Computed values

Formula & Symmetry & System & Method & Remark & Result \\
\hline
triclinic zirconium tantalum oxide ZrTaO₄ & P-1 & substitutional vanadium on the Zr site, 1-in-6 replacement & GGA-PBEsol & doubtful & net spin magnetic moment per cell 2.474 Bohr magnetons \\
Ga6AlN7 & Cm & neutral N interstitial, 28-atom cell, from the pure elements & r²SCAN+D3(BJ) & - & ΔE_f 4.6 eV \\
orthorhombic magnesium zirconium nitride MgZr₃N & Cmcm & neutral V_Zr center (15-fold site), supercell size: 30 atoms & r²SCAN & - & avg. 1NN radial relaxation around the defect (+ outward, − inward) 0.090 Å; largest displacement of a host atom 0.147 Å \\
orthorhombic W-Pd compound WPd₃ & Pmmn & (100) facet, 6.8 Å thick film & HSE & - & computed E_gap 0.0 eV \\
Sr2CaPbSe4 & P2/m & - & HSE & - & mean atomic volume 29 Å3/atom \\
Ta-Au-Cu compound TaAu₂Cu & - & film with its surfaces parallel to the (110) planes, about 8 Å thick, with lithium in place of the outermost gold & HISS+SOC & - & DOS within ~0.2 eV of E_F 0.476 states/eV per atom \\
In2MnZr2S6 & C2/m & (010) surface, 5.4 Å film & HSE & not the ground state & specific surface energy 1.1 J/m2 \\
monoclinic magnesium cadmium zinc sulfide MgCd₂Zn₂S₅ & Cm & - & HSE & - & minimum interatomic distance 2.344 Å \\
CaAuInGa & Cmc21 & (010) surface, 15.8 Å film & DFT-LDA & doubtful: it includes the strain energy of another functional's geometry & specific surface energy 0.9 J/m2 \\
Ti2WB2 & P4/mbm & (100) surface, 6.0 Å film & GGA-PBEsol & - & DOS within ~0.2 eV of E_F 0.704 states/eV per atom \\
trigonal CrMoCN & P3m1 & (11-20) facet, 5.6 Å thick film & GGA-PBEsol & - & average nearest-neighbour interatomic distance 1.934 Å; separation of the film's two opposite outermost atomic planes 4.042 Å; minimum interatomic distance 1.840 Å \\
orthorhombic BaPbTiSnO₆ & Pmmm & - & GGA-PBEsol & - & B_0 171 GPa \\